According to PBEsol on r²SCAN+rVV10 geometries, a freestanding (-111)-oriented monoclinic HfO2 (P21/c) thin film with a thickness of 6 cation layers (bare, doped with 1 Zr for Hf per 44 Å² cell, dopants in the outermost cation layer) (remark: the same calculation in r2SCAN+rVV10 missed its lab check) has a segregation energy from the film's middle (negative if favorable) of -0.118 eV per Zr.